Calculations on Ca₂CrF₆ (No. 14) with r2SCAN+U yield an electron mass (at 4° from a) of 28 m_e.